r2SCAN meta-GGA predicts that Ca₄Ag₂CN (space group Amm2) has a mean distance from C to its 6 nearest neighbours of 2.539 Å. DFT-LDA gives a neutral Al vacancy in Ga₆Al₂As₇Sb (space group Pmm2) (32-site supercell, all Δμ = 0 relative to the elemental phases) (remark: doubtful: it includes the strain energy of another functional's geometry) a formation energy of 3.90 eV. HISS gives a (100)-oriented surface of K₃H₂F (space group Immm) (9.7 Å thin film) a calculated smallest direct gap of 4.143 eV. HISS predicts that a (101) film of Pt₄Ag (around 10 Å thick, {531} surface in the parent cubic setting) has a calculated band gap of 0.00 eV.